Simulation summary

Compound & Symmetry & Case & Method & Median mean free path of heat carriers [nm] & Median group speed of heat-conducting phonon modes [km/s] & Median lifetime of the phonons responsible for heat conduction [ps] \\
\hline
tungsten(IV) telluride & Pmn2₁ & at 600 K & r2SCAN+rVV10 & 33 & 2.0 & 12 \\
Na₄ScSbO₆ & C2 & at 300 K & r2SCAN & 32 & 3.9 & 8.1 \\